First-principles data

1. reaction Ru(acac)2(CO)2* → Ru(acac)(CO)2* + acac* on Al-terminated RuAl(100) precovered with 22.3 Ru per nm², 1.61 nm² cell, acac: acetylacetonate: r2SCAN+rVV10//rev-vdW-DF2 (remark: the same calculation in rev-vdW-DF2 missed its lab check on clean surfaces' barriers; the program warned about an electronic state; the search may have missed a lower arrangement of the layer; the clean surface was searched harder than the layer; DFT didn't follow the whole path; it binds differently on the clean surface) energy of the transition state less that on the clean surface, both relative to the gas -1.59 eV
2. reaction AlH3(N(CH3)3)* → AlH3* + N(CH3)3* on Al-terminated θ-CuAl2(001) precovered with 0.5 iPr-amd per nm², 1.83 nm² cell, iPr-amd: N,N'-diisopropylacetamidinate: r2SCAN+rVV10//rev-vdW-DF2 (remark: the same calculation in rev-vdW-DF2 missed its lab check on clean surfaces' barriers; only an estimate, as no saddle converged; the clean surface's cell may differ in width) energy of the transition state less that on the clean surface, both relative to the gas 0.04 eV
3. bond-breaking step NH3* → NH2* + hydrogen adatom on rhodium (211) with a preadsorbed NH density of 9.4 nm⁻², supercell area of 1.07 nm²: optB88-vdW//rev-vdW-DF2 (remark: the same calculation in rev-vdW-DF2 missed its lab check on clean surfaces' barriers; it binds differently on the clean surface) energy of the transition state less that on the clean surface, both relative to the gas 0.88 eV
4. reaction Ni(CH2CHCH2)(Cp)* → Ni(CH2CHCH2)* + (Cp)* on Ni-terminated δ-Ni2Si(100) (axes b < a < c) precovered with 2.9 N(CH3)2 per nm², supercell area of 1.05 nm²: rev-vdW-DF2 (remark: this method missed its lab check on clean surfaces' barriers; the barrier may be too high, as the path starts above the reactants' lowest state; the layer rearranges into a higher form than its reference, and a lower one may exist; it binds differently on the clean surface) energy of the transition state less that on the clean surface, both relative to the gas 2.66 eV
5. SiH2I2* dissociation into SiHI2* and H* on the Si-terminated (112) surface of tetragonal MoSi2 with 6.5 preadsorbed Br atoms per nm², supercell area of 1.24 nm²: optB88-vdW//rev-vdW-DF2 (remark: the same calculation in rev-vdW-DF2 missed its lab check on clean surfaces' barriers; the layer has a lower arrangement that the search missed; the surface itself rearranges; the layer rearranges into a higher form than its reference, and a lower one may exist; it binds differently on the clean surface) energy of the transition state less that on the clean surface, both relative to the gas 1.45 eV
6. reaction Ru(C2H5)Cp(CO)2* → Ru(C2H5)Cp(CO)* + CO* on Ru(10-15) precovered with 8.9 O per nm², supercell area of 1.69 nm²: r2SCAN+rVV10//rev-vdW-DF2 (remark: the same calculation in rev-vdW-DF2 missed its lab check on clean surfaces' barriers; the layer has a lower arrangement that the search missed; the barrier may be too high, as the path starts above the reactants' lowest state; the layer rearranges into a higher form than its reference, and a lower one may exist; the search may have missed a lower arrangement of the layer; it binds differently on the clean surface) energy of the transition state less that on the clean surface, both relative to the gas 2.47 eV
7. SiHCl3* dissociation into SiCl3* and H* on Si-terminated Mo3Si(110) with 7.4 preadsorbed Br atoms per nm², supercell area of 1.35 nm²: RPBE//rev-vdW-DF2 (remark: the layer rearranges into a higher form than its reference, and a lower one may exist; DFT didn't follow the whole path; it binds differently on the clean surface; the clean surface's value is doubtful) energy of the transition state less that on the clean surface, both relative to the gas 2.41 eV
8. reaction ScCp2Cl* → Sc(cyclo[CCHCHCHCH])CpCl* + H* on Al/Sc-terminated Al3Sc(111) precovered with 5.4 C2H5 per nm², supercell area of 2.03 nm²: optB88-vdW//rev-vdW-DF2 (remark: the same calculation in rev-vdW-DF2 missed its lab check on clean surfaces' barriers; the barrier may be too high, as the path starts above the reactants' lowest state; it binds differently on the clean surface) energy of the transition state less that on the clean surface, both relative to the gas 2.01 eV
9. the reaction TiF4* → TiF3* + F* on Al-terminated Al3Ti(110) precovered with 5.7 C2H5 per nm², 1.4 nm² cell: r2SCAN+rVV10//rev-vdW-DF2 (remark: the same calculation in rev-vdW-DF2 missed its lab check on clean surfaces' barriers; the barrier may be too high, as the path starts above the reactants' lowest state; the saddle has no imaginary mode on a rigid slab; the layer rearranges into a higher form than its reference, and a lower one may exist) energy of the transition state less that on the clean surface, both relative to the gas 1.03 eV
10. reaction Mo(PhEt)2* → Mo(cyclo[C(CHCH3)CHCHCHCHCH])(PhEt)* + H* on Mo(321) precovered with 7.8 O per nm², 1.67 nm² cell, PhEt: ethylbenzene: rev-vdW-DF2 (remark: this method missed its lab check on clean surfaces' barriers; it binds differently on the clean surface) energy of the transition state less that on the clean surface, both relative to the gas 3.39 eV
11. SiH3Cl* dissociation into SiH2Cl* and H* on the Si-terminated (112) surface of tetragonal WSi2 with 6.4 preadsorbed Br atoms per nm², supercell area of 1.24 nm²: optB88-vdW//rev-vdW-DF2 (remark: the same calculation in rev-vdW-DF2 missed its lab check on clean surfaces' barriers; the layer has a lower arrangement that the search missed; the surface itself rearranges; the layer rearranges into a higher form than its reference, and a lower one may exist; the clean surface's value is doubtful; it binds differently on the clean surface) energy of the transition state less that on the clean surface, both relative to the gas 0.90 eV
12. reaction Ti(N(CH3)2)3(Cp)* → Ti(N(CH3)2)3* + (Cp)* on Si-terminated C54-TiSi2(111) precovered with 17.6 Ti per nm², supercell area of 1.82 nm²: rev-vdW-DF2 (remark: this method missed its lab check on clean surfaces' barriers; the program warned about an electronic state; it binds differently on the clean surface) energy of the transition state less that on the clean surface, both relative to the gas -3.49 eV
13. reaction H2O* → OH* + H* on Ru/Si-terminated CsCl-type RuSi(110) precovered with 13.4 O per nm², supercell area of 0.97 nm²: optB88-vdW//rev-vdW-DF2 (remark: the same calculation in rev-vdW-DF2 missed its lab check on clean surfaces' barriers; the layer has a lower arrangement that the search missed; the surface itself rearranges; the layer rearranges into a higher form than its reference, and a lower one may exist; may include a further rebuilding of the surface) energy of the transition state less that on the clean surface, both relative to the gas -0.28 eV
14. reaction Ir(MeCp)(chd)* → Ir(cyclo[C(CH2)CHCHCHCH])(chd)* + H* on Ir(211) precovered with 5.5 H per nm², 1.82 nm² cell, chd: 1,3-cyclohexadiene: r2SCAN+rVV10//rev-vdW-DF2 (remark: the same calculation in rev-vdW-DF2 missed its lab check on clean surfaces' barriers; it binds differently on the clean surface) energy of the transition state less that on the clean surface, both relative to the gas 0.42 eV
15. SiH4* + Cl* → SiH3* + HCl* on Ni/Si-terminated NiSi(111) with 6.9 Cl·nm⁻² preadsorbed, supercell area of 1.16 nm²: rev-vdW-DF2 (remark: this method missed its lab check on clean surfaces' barriers; the surface itself rearranges; DFT didn't follow the whole path; it binds differently on the clean surface) energy of the transition state less that on the clean surface, both relative to the gas 1.00 eV
16. the reaction RhCl(CO)2* + Si* → Rh(CO)2* + SiCl* on Si-terminated MnP-type RhSi(011) (axes b < a < c) precovered with 12.6 Si per nm², 1.58 nm² cell: optB88-vdW//rev-vdW-DF2 (remark: the same calculation in rev-vdW-DF2 missed its lab check on clean surfaces' barriers; the search may have missed a lower arrangement of the layer) energy of the transition state less that on the clean surface, both relative to the gas 0.56 eV
17. reaction Ni(tmeda)Cl2* → NiCl2* + tmeda* on Al/Ni-terminated NiAl(110) precovered with 11.0 H per nm², 1.64 nm² cell, tmeda: tetramethylethylenediamine: optB88-vdW//rev-vdW-DF2 (remark: the same calculation in rev-vdW-DF2 missed its lab check on clean surfaces' barriers; the clean surface's value is doubtful; only an estimate, as no saddle converged; it binds differently on the clean surface) energy of the transition state less that on the clean surface, both relative to the gas -0.10 eV
18. reaction Co(iPr-amd)2* → Co(CH3CH(CH3)NC(CH2)NCH(CH3)CH3)(iPr-amd)* + H* on Si-terminated CoSi2(111) precovered with 4.0 CH3 per nm², 1.49 nm² cell, iPr-amd: N,N'-diisopropylacetamidinate: r2SCAN+rVV10//rev-vdW-DF2 (remark: the same calculation in rev-vdW-DF2 missed its lab check on clean surfaces' barriers; the clean surface was searched harder than the layer; may be bound too weakly, as this method favours another spin; it binds differently on the clean surface) energy of the transition state less that on the clean surface, both relative to the gas 2.38 eV
19. N(CH3)2* dissociation into CH3NCH2* and H* on Al-terminated Al3Ta(110) with 8.6 preadsorbed O atoms per nm², supercell area of 1.4 nm²: optB88-vdW//rev-vdW-DF2 (remark: the same calculation in rev-vdW-DF2 missed its lab check on clean surfaces' barriers; the layer has a lower arrangement that the search missed; the surface itself rearranges; counts from the reactant's rearranged layer; the search may have missed a lower arrangement of the layer) energy of the transition state less that on the clean surface, both relative to the gas -0.42 eV
20. surface reaction SiH3N(CH3)2(a) → SiH2N(CH3)2(a) + H(a) on the Si termination of TaSi2(10-12) in the presence of 11.8 preadsorbed Si atoms per nm², supercell area of 1.53 nm²: RPBE//rev-vdW-DF2 (remark: the saddle has no imaginary mode on a rigid slab; it binds differently on the clean surface) energy of the transition state less that on the clean surface, both relative to the gas 1.09 eV
21. SiCl4* dissociation into SiCl3* and Cl* on Si-terminated NiSi2(111) with 15.6 preadsorbed Ni atoms per nm², supercell area of 1.15 nm²: optB88-vdW//rev-vdW-DF2 (remark: the same calculation in rev-vdW-DF2 missed its lab check on clean surfaces' barriers; DFT didn't follow the whole path; it binds differently on the clean surface) energy of the transition state less that on the clean surface, both relative to the gas -0.71 eV
22. surface step H2* → 2 H* over mixed Al/Ir-terminated IrAl(110) carrying 2.9 N(CH3)2 per nm², supercell area of 1.02 nm²: optB88-vdW//rev-vdW-DF2 (remark: the same calculation in rev-vdW-DF2 missed its lab check on clean surfaces' barriers; the saddle is mainly another motion than the bond's breaking; the clean surface's value is doubtful) energy of the transition state less that on the clean surface, both relative to the gas 0.10 eV